Computed values

compound	symmetry	functional	remark	ΔH$_{mix}$ relative to Sc$_2$PdZn (Fm$\bar{3}$m) and Mg$_2$PdZn (Fm$\bar{3}$m) [meV per atom]
MgScPdZn	Imm2	r²SCAN+SOC	doubtful: it includes the strain energy of another functional's geometry	-32.33
Mg$_5$ScPd$_3$Zn$_3$	Imm2, No. 44	HISS	doubtful: it includes the strain energy of another functional's geometry	11.97